Calculated properties

compound; system; theory; remark; result
bulk GaP (F-43m) in which 3.12% of the phosphorus sites are occupied by tellurium (impurity density 7.7×10²⁰ cm⁻³); periodic dopants in charge state q = 0, undoped lattice parameters from r2SCAN, w/o SOC; HSE06 on r2SCAN geometries; not checked against measurements; Ω_cell × rms electron–dopant matrix element Mkk′ for k and k′ 1.15 Å⁻¹ apart at 0.03 eV from the band edge 110 eV Å³
anatase TiO2 (I41/amd) with Cl on 0.781% of the O sites (4.6×10²⁰ cm⁻³); periodic array of neutral dopants, at the undoped r2SCAN lattice, site symmetry m, no spin-orbit coupling; LAK on r2SCAN geometries; "not checked against measurements; another form is close in energy, and other methods may prefer it"; Ω_cell × rms electron–dopant matrix element Mkk′ for k and k′ 0.66 Å⁻¹ apart at 0.12 eV from the band edge 28 eV Å³